Computed values

When GeTe (germanium(II) telluride) (space group No. 160) (polar rhombohedral structure, in uniaxial strain normal to (0001), lateral lattice held) is calculated with DFT-r2SCAN, the d(Ge–Te) of the most stretched bond at tensile strain ε = 13.5% is 3.655 angstrom, the d(Ge–Te) of the most stretched bond at tensile strain ε = 15% is 3.698 angstrom, the d(Ge–Te) of the most stretched bond at tensile strain ε = 18% is 3.780 angstrom, the d(Ge–Te) of the most stretched bond at tensile strain ε = 21% is 3.863 angstrom and the d(Ge–Te) of the most stretched bond at tensile strain ε = 24% is 3.949 angstrom.